Relaxed structures from a DFT study of Ca on Ga's site at the perfect basal screw dislocation in GaN (P63mc)

They can include metastable forms and reference structures, such as a clean host or a free molecule. Learned potentials proposed many of the starting structures, and made any amorphous part.

The defect in the dipole's cell (CaGa287N288, charge -1), relaxed in r2SCAN:
576
Lattice="16.6421 -15.5336 1.5917 16.5744 15.5336 -1.592 0 0 12.7345" pbc="T T T"
N 23.265 7.447 -0.677
Ga 10.362 8.088 -0.63
N 12.204 7.447 -0.477
Ga 21.43 8.092 -0.512
N 21.435 10.046 -0.491
Ga 12.217 10.654 -0.487
N 21.423 4.876 -0.408
Ga 12.218 5.499 -0.42
N 17.737 7.457 -0.406
Ga 15.896 8.09 -0.399
N 15.901 10.038 -0.4
Ga 17.738 10.68 -0.394
Ga 21.4 2.92 -0.26
N 15.902 4.862 -0.317
Ga 17.738 5.507 -0.326
N 17.74 12.63 -0.318
Ga 15.898 13.266 -0.292
N 12.203 2.261 -0.187
Ga 15.891 2.914 -0.151
N 17.721 2.274 -0.144
N 15.915 -0.319 0.127
N 21.363 -0.334 0.131
Ga 17.744 0.326 0.092
Ga 12.239 0.316 0.179
Ga 23.185 0.303 0.196
N 3.866 2.274 0.213
Ga 29.733 2.901 0.238
N 17.761 -2.906 0.306
Ga 15.925 -2.268 0.29
N 12.244 -2.917 0.389
Ga 21.443 -2.279 0.375
N 10.43 -0.325 0.378
N 25.995 2.221 0.45
N 23.263 -2.949 0.549
Ga 10.412 -2.269 0.535
Ga 23.298 -4.877 0.618
Ga 7.611 2.901 0.561
N 7.614 4.849 0.608
N 10.404 -5.496 0.661
Ga 26.044 5.494 0.653
N 27.008 -5.496 0.934
Ga 6.7 -4.847 0.944
N 9.43 7.439 0.946
Ga 24.199 8.09 0.892
N 6.691 -2.891 0.969
Ga 27.034 -2.302 1.012
N 27.118 -0.43 1.019
Ga 24.208 2.885 1.036
N 24.213 4.85 0.992
Ga 9.444 5.49 0.96
N 20.498 7.462 1.094
Ga 13.136 8.08 1.124
N 13.144 10.02 1.112
Ga 20.504 10.68 1.117
N 28.875 -2.95 1.21
Ga 4.855 -2.27 1.179
N 9.393 2.245 1.242
N 13.145 4.858 1.196
Ga 20.5 5.511 1.186
N 14.977 7.447 1.193
Ga 18.66 8.095 1.179
N 18.664 10.045 1.189
Ga 14.976 10.675 1.194
Ga 6.648 0.35 1.322
N 18.661 4.871 1.271
Ga 14.981 5.5 1.262
N 14.984 12.623 1.284
Ga 18.661 13.268 1.283
N 4.844 -0.319 1.397
Ga 28.829 0.294 1.41
N 20.471 2.273 1.379
Ga 13.134 2.912 1.395
Ga 18.648 2.92 1.426
N 32.55 -0.318 1.47
Ga 1.155 0.328 1.491
N 14.966 2.27 1.456
N 15.004 -13.261 1.746
N 18.657 -0.318 1.711
Ga 14.995 0.321 1.704
Ga 20.483 0.329 1.702
Ga 18.683 -12.613 1.762
N 24.013 -0.389 1.819
N 13.172 -0.324 1.785
N 28.794 2.256 1.822
Ga 4.798 2.925 1.844
N 18.701 -10.663 1.918
Ga 15.014 -10.034 1.934
N 15.005 -2.909 1.9
Ga 18.684 -2.267 1.889
N 13.182 -10.677 2.011
Ga 20.536 -10.024 1.999
N 15.009 -8.081 1.998
Ga 18.695 -7.44 2.007
N 18.693 -5.491 1.991
Ga 15.008 -4.859 1.992
N 20.519 -2.908 1.98
Ga 13.168 -2.272 1.954
Ga 9.446 0.318 1.961
N 6.593 2.241 2.026
Ga 26.974 2.949 2.044
N 20.533 -8.079 2.09
Ga 13.168 -7.446 2.07
N 13.171 -5.496 2.078
Ga 20.535 -4.858 2.053
Ga 24.185 -2.267 2.145
N 9.46 -8.082 2.248
N 24.241 -5.493 2.246
N 9.463 -2.905 2.168
N 27.002 4.896 2.201
Ga 6.665 5.489 2.187
Ga 24.238 -7.445 2.292
Ga 9.472 -4.857 2.266
N 7.633 -5.487 2.514
Ga 26.074 -4.821 2.51
N 23.265 7.456 2.503
Ga 10.364 8.09 2.548
N 26.053 -2.858 2.6
Ga 7.641 -2.257 2.551
N 10.388 4.847 2.593
Ga 23.27 5.499 2.593
N 12.204 7.447 2.708
Ga 21.43 8.095 2.671
N 21.434 10.049 2.693
Ga 12.215 10.665 2.694
N 3.925 -2.901 2.77
Ga 29.78 -2.272 2.827
N 7.69 -0.312 2.762
Ca 25.958 0.313 2.85
N 23.223 2.26 2.767
Ga 10.377 2.906 2.831
N 21.425 4.879 2.776
Ga 12.218 5.499 2.764
N 17.737 7.458 2.777
Ga 15.897 8.091 2.785
N 15.902 10.039 2.784
Ga 17.739 10.681 2.79
Ga 21.413 2.927 2.93
N 15.903 4.863 2.868
Ga 17.74 5.508 2.857
N 17.741 12.631 2.867
Ga 15.899 13.269 2.893
N 29.79 -0.322 3.002
Ga 3.907 0.339 3.037
N 12.203 2.261 2.997
N 17.723 2.276 3.041
Ga 15.892 2.914 3.033
N 2.087 -0.316 3.055
Ga 31.609 0.322 3.076
N 17.763 -13.258 3.332
Ga 15.927 -12.618 3.35
N 15.919 -0.317 3.314
Ga 17.748 0.329 3.284
Ga 23.172 0.345 3.336
N 21.377 -0.32 3.36
Ga 12.239 0.316 3.362
N 3.866 2.275 3.396
Ga 29.74 2.911 3.415
N 15.942 -10.667 3.512
Ga 17.775 -10.025 3.515
N 17.763 -2.903 3.493
Ga 15.926 -2.267 3.475
N 21.466 -10.659 3.592
Ga 12.257 -10.022 3.624
N 17.773 -8.075 3.592
Ga 15.932 -7.442 3.588
N 15.932 -5.492 3.586
Ga 17.771 -4.853 3.574
N 12.244 -2.917 3.572
Ga 21.449 -2.27 3.572
N 10.429 -0.325 3.562
N 12.244 -8.07 3.672
Ga 21.466 -7.443 3.693
N 21.464 -5.494 3.663
Ga 12.242 -4.866 3.676
Ga 10.412 -2.269 3.719
N 26.028 2.484 3.694
Ga 7.61 2.902 3.743
Ga 10.396 -7.454 3.829
N 10.403 -5.496 3.844
Ga 23.304 -4.846 3.815
N 23.282 -2.898 3.771
N 7.614 4.851 3.79
N 23.302 -8.093 3.861
Ga 26.05 5.478 3.851
N 27.012 -5.494 4.109
Ga 6.7 -4.847 4.128
Ga 9.444 5.491 4.142
N 9.431 7.441 4.126
Ga 24.203 8.085 4.078
N 6.691 -2.891 4.152
Ga 24.236 2.941 4.247
N 24.196 4.901 4.186
Ga 27.056 -2.243 4.28
N 20.5 7.464 4.278
Ga 13.134 8.085 4.307
N 13.141 10.029 4.295
Ga 20.504 10.682 4.301
N 28.878 -2.935 4.395
Ga 4.855 -2.27 4.363
N 9.392 2.245 4.425
N 13.146 4.857 4.379
Ga 14.981 5.502 4.445
Ga 20.503 5.513 4.371
N 14.975 7.45 4.376
Ga 18.661 8.095 4.362
N 18.665 10.046 4.373
Ga 14.976 10.676 4.377
Ga 6.647 0.35 4.504
N 18.662 4.875 4.455
N 14.987 12.622 4.47
Ga 18.661 13.269 4.467
N 27.194 -0.372 4.628
N 4.843 -0.319 4.579
N 14.966 2.27 4.64
N 20.472 2.283 4.564
Ga 13.134 2.911 4.578
Ga 18.649 2.924 4.61
N 32.549 -0.315 4.651
Ga 1.156 0.329 4.672
Ga 28.911 0.327 4.667
N 15.007 -13.26 4.927
Ga 18.683 -12.611 4.944
N 18.668 -0.313 4.903
Ga 14.995 0.322 4.888
Ga 20.492 0.346 4.914
N 13.171 -0.324 4.969
N 28.842 2.285 5.018
Ga 4.797 2.925 5.026
N 18.702 -10.661 5.1
Ga 15.015 -10.03 5.118
N 15.005 -2.907 5.084
Ga 13.168 -2.273 5.137
Ga 18.687 -2.264 5.076
N 24.331 -0.297 5.097
Ga 9.445 0.318 5.144
N 13.182 -10.665 5.193
Ga 20.537 -10.021 5.181
N 15.012 -8.077 5.182
Ga 18.696 -7.438 5.19
N 18.696 -5.489 5.175
Ga 15.009 -4.856 5.176
Ga 20.537 -4.852 5.239
N 20.521 -2.902 5.17
N 6.593 2.241 5.208
Ga 27.016 2.975 5.225
N 20.535 -8.074 5.272
Ga 13.172 -7.439 5.254
N 13.173 -5.49 5.263
N 9.464 -8.084 5.436
N 24.24 -5.499 5.429
Ga 9.472 -4.857 5.449
N 9.462 -2.905 5.352
Ga 24.259 -2.244 5.358
N 27.012 4.919 5.428
Ga 6.664 5.488 5.371
Ga 24.235 -7.448 5.473
N 7.633 -5.488 5.698
Ga 26.078 -4.855 5.691
Ga 7.641 -2.256 5.734
N 23.265 7.465 5.697
Ga 10.366 8.082 5.734
N 26.064 -2.919 5.792
N 10.388 4.847 5.775
Ga 23.268 5.51 5.785
N 7.689 -0.312 5.945
N 23.213 2.262 5.94
Ga 12.219 5.498 5.947
N 12.206 7.445 5.89
Ga 21.429 8.098 5.857
N 21.434 10.051 5.877
Ga 12.21 10.672 5.876
N 3.925 -2.899 5.954
Ga 29.789 -2.261 6.015
Ga 26.123 0.342 6.04
Ga 10.377 2.906 6.013
N 21.427 4.884 5.965
Ga 17.739 5.509 6.041
N 17.737 7.459 5.961
Ga 15.897 8.091 5.968
N 15.902 10.039 5.968
Ga 17.739 10.681 5.974
Ga 21.414 2.93 6.116
N 15.902 4.865 6.051
N 17.742 12.63 6.051
Ga 15.902 13.267 6.079
N 2.086 -0.314 6.239
N 29.853 -0.32 6.235
Ga 3.907 0.339 6.22
N 12.202 2.26 6.179
N 17.721 2.277 6.223
Ga 15.891 2.916 6.216
Ga 31.648 0.328 6.282
N 17.766 -13.257 6.515
Ga 15.931 -12.616 6.531
N 15.92 -0.317 6.498
N 21.458 -0.313 6.531
Ga 12.237 0.316 6.545
Ga 17.748 0.33 6.468
Ga 23.281 0.354 6.554
N 3.866 2.274 6.579
Ga 29.766 2.92 6.605
N 15.943 -10.664 6.695
Ga 17.777 -10.024 6.698
N 17.762 -2.903 6.676
Ga 15.926 -2.267 6.659
N 10.428 -0.325 6.745
N 21.465 -10.659 6.774
Ga 12.266 -10.014 6.816
N 17.774 -8.075 6.775
Ga 15.934 -7.441 6.772
N 15.933 -5.491 6.769
N 21.469 -5.49 6.846
Ga 17.772 -4.853 6.758
N 12.243 -2.917 6.756
Ga 21.466 -2.265 6.753
N 26.017 2.263 6.795
N 12.249 -8.064 6.856
Ga 21.467 -7.441 6.876
Ga 12.243 -4.865 6.861
N 23.299 -2.887 6.948
Ga 10.411 -2.269 6.902
Ga 7.61 2.9 6.926
N 23.302 -8.095 7.044
Ga 10.399 -7.451 7.011
N 10.404 -5.494 7.029
Ga 23.311 -4.841 6.995
N 7.614 4.847 6.972
Ga 26.052 5.512 7.038
N 27.015 -5.505 7.295
Ga 6.7 -4.846 7.311
N 6.692 -2.89 7.336
Ga 9.443 5.487 7.326
N 9.429 7.436 7.31
Ga 24.199 8.097 7.266
Ga 27.023 -2.254 7.419
Ga 24.226 2.907 7.417
N 24.219 4.866 7.364
Ga 4.856 -2.27 7.546
N 20.498 7.465 7.463
Ga 13.133 8.087 7.489
Ga 18.66 8.096 7.546
N 13.139 10.033 7.475
Ga 20.505 10.681 7.486
N 28.857 -2.917 7.573
N 27.059 -0.319 7.64
N 9.393 2.245 7.608
N 13.145 4.856 7.562
N 18.661 4.874 7.639
Ga 14.98 5.503 7.629
Ga 20.499 5.515 7.555
N 14.974 7.451 7.559
N 18.665 10.046 7.557
Ga 14.975 10.676 7.561
Ga 6.648 0.349 7.688
N 20.469 2.277 7.741
N 14.979 12.623 7.652
Ga 18.663 13.268 7.651
N 4.844 -0.319 7.763
Ga 28.867 0.318 7.815
N 14.964 2.27 7.822
Ga 13.133 2.911 7.761
Ga 18.647 2.922 7.792
N 32.566 -0.319 7.853
Ga 1.166 0.329 7.865
N 15.028 -13.255 8.119
Ga 18.684 -12.612 8.128
N 18.685 -0.314 8.076
Ga 14.991 0.322 8.07
Ga 20.518 0.338 8.078
N 13.169 -0.324 8.152
N 28.825 2.269 8.185
Ga 4.797 2.924 8.21
N 18.701 -10.661 8.284
Ga 15.024 -10.028 8.305
N 15.003 -2.909 8.266
N 20.526 -2.903 8.344
Ga 13.167 -2.272 8.32
Ga 18.691 -2.265 8.256
N 24.295 -0.308 8.328
Ga 9.445 0.318 8.328
N 13.194 -10.663 8.384
Ga 20.537 -10.023 8.364
N 15.014 -8.076 8.367
Ga 13.172 -7.442 8.442
Ga 18.697 -7.439 8.373
N 13.172 -5.493 8.449
N 18.697 -5.49 8.357
Ga 15.009 -4.858 8.36
Ga 20.538 -4.854 8.42
N 6.593 2.241 8.393
Ga 26.993 2.91 8.377
N 20.535 -8.076 8.453
N 9.463 -2.904 8.536
N 9.461 -8.069 8.626
N 24.241 -5.5 8.61
Ga 9.473 -4.855 8.633
Ga 24.249 -2.252 8.555
N 26.998 4.859 8.585
Ga 6.664 5.484 8.553
Ga 24.236 -7.451 8.655
N 7.633 -5.481 8.884
Ga 26.079 -4.857 8.87
Ga 7.641 -2.256 8.918
N 23.266 7.451 8.876
Ga 10.366 8.078 8.916
N 26.066 -2.913 8.959
N 10.388 4.846 8.959
Ga 23.271 5.493 8.963
Ga 21.43 8.094 9.04
N 3.927 -2.9 9.139
N 7.689 -0.312 9.129
N 23.2 2.248 9.119
N 21.426 4.879 9.145
Ga 12.219 5.497 9.13
N 12.207 7.443 9.072
N 17.736 7.458 9.144
N 21.436 10.048 9.061
Ga 12.209 10.667 9.062
Ga 29.78 -2.27 9.198
Ga 26.049 0.32 9.19
Ga 10.377 2.905 9.197
N 15.901 4.864 9.234
Ga 17.737 5.509 9.224
Ga 15.896 8.091 9.152
N 15.902 10.039 9.15
Ga 17.739 10.68 9.157
N 17.741 12.63 9.233
Ga 21.403 2.925 9.295
Ga 15.9 13.267 9.26
N 2.095 -0.317 9.427
N 29.801 -0.325 9.388
Ga 3.912 0.339 9.406
N 12.202 2.261 9.364
N 17.717 2.275 9.403
Ga 15.889 2.915 9.398
Ga 31.618 0.321 9.456
Ga 17.745 0.328 9.639
N 17.771 -13.257 9.703
Ga 15.938 -12.616 9.724
N 15.916 -0.318 9.675
N 21.435 -0.322 9.715
Ga 12.237 0.316 9.729
Ga 15.925 -2.268 9.84
Ga 23.25 0.342 9.776
N 3.868 2.274 9.765
Ga 29.744 2.906 9.788
N 15.946 -10.665 9.884
Ga 17.779 -10.025 9.884
Ga 17.771 -4.855 9.939
N 12.243 -2.917 9.94
N 17.76 -2.906 9.853
Ga 21.456 -2.274 9.936
N 10.428 -0.325 9.929
N 21.464 -10.661 9.957
Ga 12.256 -10.034 9.996
N 12.241 -8.079 10.04
N 17.774 -8.076 9.959
Ga 15.933 -7.443 9.958
N 15.932 -5.493 9.953
N 21.465 -5.499 10.028
Ga 12.244 -4.864 10.046
N 25.995 2.249 9.961
Ga 21.466 -7.448 10.059
N 23.287 -2.905 10.127
Ga 10.412 -2.269 10.086
Ga 7.611 2.901 10.111
N 23.301 -8.101 10.224
Ga 10.399 -7.446 10.2
N 10.405 -5.492 10.215
Ga 23.306 -4.855 10.178
N 7.614 4.849 10.158
Ga 26.049 5.483 10.212
Ga 24.201 8.085 10.447
N 27.014 -5.511 10.474
Ga 6.7 -4.845 10.497
N 6.692 -2.89 10.521
N 24.214 4.855 10.545
Ga 9.445 5.487 10.512
N 9.433 7.437 10.496
Ga 27.015 -2.273 10.596
Ga 24.207 2.897 10.597
N 20.498 7.463 10.645
Ga 4.856 -2.27 10.731
N 27.034 -0.336 10.736
N 13.145 4.857 10.746
Ga 20.499 5.512 10.737
N 14.975 7.449 10.743
Ga 13.134 8.081 10.672
Ga 18.659 8.095 10.73
N 13.141 10.024 10.656
N 18.664 10.045 10.74
Ga 14.975 10.674 10.744
Ga 20.504 10.68 10.669
N 28.854 -2.924 10.76
N 9.393 2.246 10.792
N 18.659 4.873 10.821
Ga 14.98 5.501 10.813
N 14.983 12.62 10.833
Ga 18.661 13.268 10.834
N 4.846 -0.319 10.949
Ga 6.649 0.35 10.873
N 20.459 2.275 10.921
Ga 13.133 2.911 10.946
N 32.558 -0.319 11.021
Ga 1.16 0.328 11.042
Ga 28.84 0.301 10.995
N 14.965 2.27 11.006
Ga 18.641 2.922 10.974
Ga 20.477 0.333 11.248
N 15.01 -13.261 11.299
Ga 18.686 -12.612 11.315
N 13.171 -0.323 11.335
N 18.654 -0.32 11.251
Ga 14.995 0.321 11.252
N 15.004 -2.91 11.45
Ga 18.683 -2.269 11.436
N 28.805 2.255 11.368
Ga 4.798 2.925 11.395
N 18.702 -10.663 11.47
Ga 15.016 -10.033 11.488
Ga 20.537 -10.025 11.548
N 15.01 -8.08 11.55
N 18.692 -5.494 11.54
Ga 15.008 -4.86 11.543
N 20.512 -2.916 11.521
Ga 13.168 -2.272 11.504
N 24.271 -0.326 11.494
Ga 9.446 0.318 11.512
N 13.183 -10.675 11.565
N 20.534 -8.08 11.636
Ga 13.168 -7.45 11.625
Ga 18.695 -7.442 11.557
N 13.171 -5.499 11.632
Ga 20.533 -4.863 11.602
N 6.594 2.241 11.577
Ga 26.97 2.884 11.572
N 9.463 -2.904 11.72
Ga 24.235 -2.273 11.732
Ga 6.665 5.487 11.741
N 9.463 -8.091 11.804
Ga 24.235 -7.463 11.837
N 24.237 -5.52 11.788
Ga 9.471 -4.855 11.817
N 26.989 4.841 11.765
Ga 26.071 -4.873 12.049
N 7.634 -5.49 12.066
N 26.049 -2.94 12.124
Ga 7.641 -2.255 12.102
N 10.388 4.846 12.144
Ga 23.269 5.488 12.147
N 3.925 -2.901 12.322
N 7.691 -0.311 12.313
Ga 26.041 0.264 12.347
N 23.19 2.234 12.296
Ga 29.781 -2.272 12.384
Ga 10.377 2.905 12.382
N 29.823 -0.327 12.547
N 2.088 -0.316 12.608
Ga 3.907 0.339 12.589
Ga 31.624 0.322 12.629
N 17.764 -13.258 12.885
Ga 15.928 -12.619 12.904
N 15.943 -10.668 13.065
N 21.466 -10.66 13.143
Ga 17.776 -10.027 13.067
N 17.773 -8.077 13.143
Ga 15.932 -7.444 13.14
N 15.932 -5.494 13.137
Ga 17.771 -4.856 13.124
Ga 12.247 -10.044 13.18
N 12.238 -8.087 13.224
Ga 21.462 -7.453 13.244
N 21.455 -5.508 13.212
Ga 12.243 -4.865 13.227
N 23.302 -8.096 13.414
Ga 10.397 -7.45 13.379
